When ordered In0.4Ga0.4Al0.2P [Cm, monoclinic] is calculated with PBEsol (remark: doubtful), the m_e* is 0.11 mₑ.
When Ge3Si3N8 [Pm] (-0.75% biaxial strain in the (001) plane) is calculated with LDA, the m_e* is 0.46 mₑ.
When C3Si [Imm2, orthorhombic] (+3% uniaxial strain parallel to [100]) is calculated with GLLB-SC, the m_e* is 0.44 mₑ.
We ran SCAN on ordered PbS0.75Se0.125Te0.125 [R-3m, rhombohedral] (-0.5% uniaxial strain parallel to [0001]) and found that its m_e* is 0.16 mₑ.
When ordered BaZr0.5Ti0.5O3 [I4/mmm, tetragonal] (in the Ba2ZrPbO6 lattice) is calculated with r2SCAN (remark: doubtful), the m_e* is 0.76 mₑ.
When Ca2F2O [Cmmm, orthorhombic] (at p = 4.5 GPa) is calculated with r2SCAN, the m_e* is 0.67 mₑ.
We ran rSCAN on MgZn2S3 [P3m1] and found that its m_e* is 0.21 mₑ.
When Al3As2Sb [P3m1, trigonal] ((10-10) biaxial strain, ε = +1.5%) is calculated with PBEsol, the m_e* is 0.09 mₑ.
When O6PbSr2Ti [Amm2, orthorhombic] (at p = 3 GPa) is calculated with PBE, the m_e* is 0.63 mₑ.
When HfSiO4 [F-43m] (on the lattice of GeSiO4) is calculated with PBE, the m_e* is 0.65 mₑ.
When MgO7Zn6 [Imm2, orthorhombic] ((001) biaxial strain, ε = +3%) is calculated with r2SCAN+D4, the m_e* is 0.21 mₑ.
We ran WC on Ca2AuN [Fm-3m] (at 10 GPa) (remark: doubtful: the gap is so narrow that the bands may be inverted) and found that its m_e* is 0.12 mₑ.
We ran PBEsol+D3(BJ) on ordered AlSe0.75S0.25 [P3m1, trigonal] and found that its m_e* is 0.47 mₑ.
When TaNbN2 [Imm2] is calculated with PBE, the m_e* is 0.48 mₑ.
We ran rev-vdW-DF2 on GeMgO2 [C2/m, monoclinic] (remark: doubtful: the k-points may have missed a band edge, or a crossing of bands) and found that its m_e* is 0.59 mₑ.
When HfLa2O6Pb [R-3, rhombohedral] (at p = 2 GPa) is calculated with vdW-DF-cx, the m_e* is 2.09 mₑ.
We ran optB88-vdW on ZrHfO4 [I-4m2] and found that its m_e* is 0.65 mₑ.
When ordered AlTe0.25Se0.5S0.25 [P3m1, trigonal] (+0.8% uniaxial strain parallel to [1-100]) is calculated with PBE+D3(BJ), the m_e* is 0.46 mₑ.
We ran vdW-DF-C09 on alpha-LiNOSi (-1.2% uniaxial strain parallel to [010]) and found that its m_e* is 0.48 mₑ.
When KNaO3Ti [C2/c, monoclinic] (+1.5% uniaxial strain parallel to [010]) is calculated with PBEsol (remark: doubtful), the m_e* is 3.53 mₑ.
When cubic perovskite O3PbSn is calculated with WC, the m_e* is 0.21 mₑ.
When Ag3O2Rb [P-3m1, trigonal] is calculated with PBE, the m_e* is 1.65 mₑ.
We ran r2SCAN on CsH6KO6Sn [R3, rhombohedral] ((0001) biaxial strain, ε = +1%) and found that its m_e* is 0.43 mₑ.
When Al2BN5Y2 [R3m, rhombohedral] (in the Sc2Al2BN5 lattice) is calculated with vdW-DF-cx, the m_e* is 0.27 mₑ.